According to PW6B95-D3(BJ)//ωB97X-D3(BJ), the gas-phase ligand exchange SiH2I2 + SiH(CH3)3 → SiH3I + SiI(CH3)3 (remark: not checked against measurements; part of the path wasn't followed, so the barrier may be higher) has an enthalpy of the singlet transition state relative to the separated reactants at 298 K of 124.3 kJ mol⁻¹. According to r2SCAN meta-GGA, vacancy-mediated migration of Ge in Ti₂AlC (No. 194) (replacing aluminum, with an aluminum-site vacancy as its partner) (remark: not checked against measurements) has a solute–vacancy binding energy (positive = attractive) of 0.17 eV. According to r2SCAN+rVV10 on r2SCAN geometries, the recoil ejection of Zr from the surface of rearranged form of bare monoclinic ZrO2(001) (kick along the outward normal to the Zr atom, which has 5 Zr-O bonds to the surface and lies 0.92 Å below the highest atom, 1.07 nm² cell at 0 K) (remark: not checked against measurements; the free atom's calculated spin isn't the real one's) has an energy cost of removing a neutral zirconium atom with all atomic positions fixed of 22.49 eV. At the r2SCAN+rVV10 level, N2H4 adsorbed on bare wurtzite ZnO(10-10) (coverage 0.75 per nm², intact) shows a surface deformation energy of 0.57 eV, an E_def(adsorbate) of 0.43 eV, an interaction energy of the deformed adsorbate and surface of -2.99 eV, a nonlocal dispersion component of E_ads of -0.23 eV, a change in zero-point vibrational energy on adsorption of 0.10 eV and a maximum harmonic frequency of the adsorbate of 3531 cm⁻¹. According to LAK on r2SCAN geometries, a Ga atom (bonded to 5 O; to 4 O without the defect; 3.74 Å from the defect) at an O vacancy holding one H (charge -1; as H on metal; the missing O was bonded to 1 In and 2 Ga; nearest metals Ga at 1.7 Å, In at 1.8 Å, Ga at 2.2 Å, Ga at 3.2 Å and Ga at 3.3 Å) in amorphous In-Ga-O with In:Ga = 1:5 (remark: such values missed their lab check; a learned potential made the glass; metals trap two of the electrons, and in HSE06 such forms are almost never as stable as charge +1) has a ⁷¹Ga C_Q of -12.3 MHz. According to r2SCAN on HSE06 geometries, the Al_La–Sr_La center in hexagonal lanthanum sesquioxide (charge 0, spin 1/2, about C1 symmetry, nucleus: O with 5 La at 2.63 to 2.79 Å and 3 O at 2.74 to 2.98 Å, with the most spin) (remark: a lower, rearranged state exists; in a test radical the isotropic part was over 25% off the all-electron value) has an isotropic hyperfine parameter a for ¹⁷O of -88.8 MHz and a ¹⁷O anisotropic hfi parameter (A∥ − a)/2 of -110 MHz. According to r2SCAN ΔSCF, Bi_Hf in hafnon (hafnium(IV) silicate) (charge -1, atom: Hf with 8 O at 2.09 to 2.36 Å, 3.6 Å from the defect) (remark: such values missed their lab check, which had only other elements; the frozen core may make Hf's shifts 10 to 20% too large) has a binding-energy shift of the Hf 4f photoemission peak from its position in the defect-free material of -0.36 eV, an initial-state contribution to the Hf 4f core-level shift relative to the perfect crystal of -0.35 eV and a ΔEB(Hf 4f) due to final-state effects (vs. the pristine host) of -0.01 eV. According to LAK on r2SCAN geometries, a Ga atom (bonded to 4 O; 2.31 Å from the defect) at an O vacancy with one H 5.5 Å away (charge +1; as H on metal; the missing O was bonded to 1 In and 2 Ga; the metals nearest to the vacant site are Ga at 1.8 Å, Ga at 2.1 Å, In at 2.3 Å, Ga at 2.8 Å and Ga at 3.3 Å) in amorphous In-Ga-Zn oxide (In:Ga:Zn = 2:3:1) (remark: such values missed their lab check; a learned potential made the glass) has a ⁷¹Ga C_Q of 13.9 MHz. At the binary-encounter-Bethe (BEB) theory on G0W0 levels//ωB97X-D3(BJ) level, gaseous NHEt (name: ethylaminyl radical) (remark: this method missed its lab check) shows a peak total electron-impact ionisation cross-section of 8.23 Å². According to r2SCAN-D4//ωB97X-D3(BJ), the silyl-transfer reaction IrCl₃ + SiHCl₃ → Ir(SiCl₃)Cl₂ + HCl in the gas phase (remark: not checked against measurements; strong spin-orbit coupling is left out) has an enthalpy change from reactants to products at 298 K of -79.8 kJ mol⁻¹. According to r2SCAN+rVV10, 4H polytype SiC(112̄0), adsorbed Cl coverage 7.5 nm⁻² on the initially clean surface (1.07 nm² supercell) (remark: from a provisional projection) has a mean ICOHP for Cl-Si pairs where the added Cl binds to 1 Si of -7.74 eV and a mean Cl-Si bond order (ICOBI) for added Cl bonded to 1 Si of 0.89. At the LC-ωPBE-D3(BJ)/SMD//B3LYP-D4 level, aqueous-phase rupture of the W–O linkage in WO₂(OH)-OWO₂OH, a cluster mimicking WO₃, by HF₂⁻ in the presence of NH₄⁺ (1 M pre-complexed etchant, +3 explicit H2O, new metal-ligand bond forms first) (remark: this method missed its lab check; the vibrations don't confirm a saddle; the metal has fewer neighbors than in many solids, so may react far more easily than its film; the metal may hold too few waters; ωB97M-V's barriers on metals are below measured ones; forms with a further bridge, which can be much lower, were left out) shows a per-bond log10 TST rate (rate in s⁻¹) for 1 M preassociated etchant at T = 25 °C of 3.5. At the HSE06-D3(BJ)//r2SCAN+rVV10 level, a neutral Sb atom on N's site in clean AlN(112̄0) surface (cell area 1.07 nm²) (remark: r2SCAN+rVV10 missed its lab check; includes a rearrangement of the surface) shows a segregation energy from the fifth atomic layer to the top atomic layer, negative if favourable of -7.06 eV, a segregation energy from the fifth atomic layer to the second atomic layer (negative if favourable) of -1.49 eV, a ΔE_seg from layer 5 to layer 3 (negative = favourable) of -0.66 eV and a segregation energy from the fifth atomic layer to the fourth atomic layer (negative if favourable) of -0.12 eV. According to r2SCAN meta-GGA, FeAl (iron monoaluminide) (No. 221) (under uniaxial tension along [100], all other stress components relaxed) (remark: a lower, probably false magnetic state was set aside; run without spin, though a magnetic state lies lower at the highest stress) has a lowest vibrational frequency of a small supercell strained 5% in tension (rigid translations removed, imaginary shown as negative) of 0.89 THz. According to DFT (PBEsol), a single Co adatom on Mo(110) with Ge in a quarter of its top layer (remark: not checked against measurements; the added element's arrangement is assumed) has an Ed (hopping, easiest direction) of 0.648 eV and an exchange diffusion barrier with a surface atom of 0.346 eV. At the HISS level, Te_O in α-aluminum(III) oxide (No. 167) (total magnetic moment 1 μB for q = +1 and 0 μB for q = 0) (remark: from an extrapolated curve; such barriers missed their lab check, and real ones can be far lower) shows a ΔEb for hole capture, q = 0 (classical, from potential energy curves along the configuration coordinate) of 2.11 eV. At the RPBE level, B incorporated interstitially at the interface of a commensurate heterostructure of tetragonal WSi₂(110) and Ta-terminated WC-type TaN(0001) (one solute per 0.71 nm² of interface, lattice-matched at 4:9 surface cells with a 0.2° twist, mismatch strain of 3.1% and 2.3% taken up by TaN) (remark: the same calculation in r2SCAN missed its lab check; an idealized interface, with no sites tried inside the TaN; the conductor would break within itself first) shows a Rice-Wang change in work of separation per solute atom, solute on the TaN fracture surface (negative if embrittling) of -0.62 eV. According to r2SCAN ΔSCF on r2SCAN+rVV10 geometries, a Ti atom (bonded to 4 F, and to Ru of the surface) of intact adsorbed TiF4 on bare Ru(0001) surface (θ = 0.99 nm⁻²) (remark: its lab check passed, but had no case like this; its calibration, in a metal, may not carry over; less sure for a transition metal in a compound) has a Ti 2p3/2 binding energy (referenced to the Fermi level, calibrated to one measured line) of 455.82 eV. At the G0W0@ωB97X-D3(BJ)//ωB97X-D3(BJ) level, gaseous Fe(CO)(NO)2 (name: carbonyldinitrosyliron) (remark: not checked against measurements; spin-contaminated) shows a binding energy of occupied level 13, counted from the highest, with levels of like energy grouped of 16.2 eV, a binding energy of occupied level 14, counted from the highest, with levels of like energy grouped of 16.2 eV, a binding energy of occupied level 15, counted from the highest, with levels of like energy grouped of 16.7 eV, a binding energy of occupied level 16, counted from the highest, with levels of like energy grouped of 17.0 eV, a binding energy of occupied level 17, counted from the highest, with levels of like energy grouped of 17.0 eV and a binding energy of occupied level 18, counted from the highest, with levels of like energy grouped of 17.0 eV. According to r2SCAN + harmonic transition-state theory, F interstitial migration in Nb (columbium) (No. 229) (at 1 bar F₂, assuming a dilute solution and no compound formation) (remark: not checked against measurements; beyond the dilute limit, so only a formal value) has a common logarithm of the permeability coefficient in atoms per metre per second at 100 °C of 41.5, a common logarithm of the permeability coefficient in atoms per metre per second at 400 °C of 31.0 and a common logarithm of the permeability coefficient in atoms per metre per second at 800 °C of 26.2. At the LC-ωPBE-D3(BJ)/SMD//B3LYP-D4 level, the aqueous cleavage of the Si-O bond of Si(OH)F2-OSiH3 (a cluster model of SiO2) by OH⁻ (4 further explicit waters, etchant at 1 mol/L, associative path) (remark: this method missed its lab check) shows an activation free energy at 25 °C (largest rise from the reactants or any earlier minimum) of 67.3 kJ mol⁻¹ and a log10(k_Eyring/s⁻¹) per bond at 25 °C with 1 mol/L etchant of 1.0. According to ωB97X-D3(BJ), gaseous Zr(NHMe)(NMe2)3 (name: tris(dimethylamido)(methylamido)zirconium) has a min. Zr-N distance (centre to ligand) of 2.039 Å, a longest centre–ligand distance r_max(Zr–N) of 2.057 Å, a θ_min(N–Zr–N) of 108 ° and a largest nitrogen–zirconium–nitrogen bond angle of 111 °. According to r2SCAN ΔSCF on r2SCAN+rVV10 geometries, a C atom (in C2H5Zn; bonded to 3 H and C) of reacted ZnEt2 (split into C2H5Zn (on N) and C2H5 (on Si)) on clean β-Si₃N₄(101̄0) slab (θ = 0.76 nm⁻²) (remark: not checked against measurements; other products may be lower) has a ΔBE(C 1s) relative to the C bonded to 3 H and C in gaseous diethylzinc of -0.48 eV, an initial-state part of the C 1s shift (relative to C bonded to 3 H and C in gaseous ZnEt2) of 0.53 eV and a final-state (screening) part of the C 1s shift relative to C bonded to 3 H and C in gaseous ZnEt2 of -1.01 eV. At the HSE06 ΔSCF on r2SCAN+rVV10 geometries level, an F atom (bonded to B, and to Ti of the surface) of intact adsorbed BF3 on bare TiO₂ anatase (101) surface (θ = 0.86 nm⁻²) (remark: its lab check passed, but had no case like this) shows a F 1s core ionization energy (relative to the vacuum level of the surface with no adsorbate, calibrated using one experimental peak) of 691.02 eV. At the HSE06 (relaxed in HSE06) + transition-state theory with r2SCAN prefactors level, vacant O site in amorphous In–Ga oxide (In:Ga = 3:1) (structure 6, 180 atoms per cell) (remark: a learned potential made the glass; not checked against measurements; corrected for the glass's own relaxation) shows a log10 of the defect diffusivity in cm²/s, charge +2, 100 °C of -17.4. According to DFT (PBEsol), the band of the C-H stretch of CH3 bonded to C (one mode per cell) at the reacting site before the step (O)2Hf(NEtMe)2* + H2O → (O)2Hf(NEtMe)(OH)* + HNEtMe (earlier: Hf(NEtMe)4 binds at O-H and loses NEtMe as HNEtMe, then the grafted group loses NEtMe as HNEtMe to another O-H) on amorphous SiO₂ surface with 4.1 OH groups per nm² (1.5 nm² surface cell) (remark: one small patch, and a learned potential made the glass) has a mean length of the bonds involved in the stretch of 1.105 Å. At the r2SCAN meta-GGA level, an O atom (bonded to 4 Zn; 2.70 Å from the defect) at interstitial H (charge -1; as H on metal; nearest metals Zn at 1.7 Å, Ga at 1.8 Å, Zn at 2.2 Å, Zn at 3.0 Å and Zn at 3.1 Å) in amorphous Ga-Zn-O with Ga:Zn = 1:5 (remark: such values missed their lab check; a learned potential made the glass; usually not the lowest form at this charge; the sign means little, as η is near 1) shows a NQCC C_Q for ¹⁷O of -1.74 MHz and an EFG tensor asymmetry of 0.96. At the PBEsol on r2SCAN geometries level, Si interstitial migration in MoC (molybdenum monocarbide) (No. 187) (remark: not checked against measurements) shows an Em in the (001) plane of 1.70 eV, an upper bound on the migration barrier for three-dimensional diffusion of 5.15 eV and a transition-state solution energy of Si, highest saddle, vs. elemental bulk Si of 6.19 eV. At the rev-vdW-DF2 level, CCHCHCCO* dissociation into CCHCHC* and CO* on Pt(111) (remark: not checked against measurements) shows a reaction energy E_rxn, non-interacting separate adsorbates of -0.71 eV. According to DD-RSH-CAM, As_In in InAlP₂ (No. 115) (remark: a charge may not be stable) has a q_min (lowest stable charge state) of -2 e. At the harmonic transition-state theory on rev-vdW-DF2 level, the reaction Si2H6* → SiH3SiH2* + H* on Ni/Si-terminated NiSi(111) precovered with 1.7 CH2CHCH2 per nm² (1.16 nm² cell) (remark: this method missed its lab check on clean surfaces' barriers) shows a log10 of the reverse rate coefficient in s⁻¹ per surface site at 300 °C, for unit coverages of the reacting species of 2.0 and a log10 γ (reaction probability per gas-phase collision with the surface, no blocking by the layer, 300 °C) of -0.3. At the r2SCAN+rVV10 level, (0001)-oriented wurtzite Al₀.₆₇Sc₀.₃₃N between short-circuited titanium-terminated TiN(111) electrodes (8 cation planes thick, ordered alloy with zigzag chains of the rarer cation, rock-salt TiN strained to fit the film, abrupt single-domain model, with Sc in place of all the outermost cations at its top interface, polarized toward the top interface, planes counted from the interface that the polarization points away from) (remark: not checked against measurements; the electrode is strained by up to 5.6%) shows an average cation Bader charge in cation layer 1 of 2.14 e, an average cation Bader charge in cation layer 2 of 2.23 e, an average cation Bader charge in cation layer 3 of 2.23 e, an average cation Bader charge in cation layer 4 of 2.23 e, an average cation Bader charge in cation layer 5 of 2.23 e and an average cation Bader charge in cation layer 6 of 2.22 e.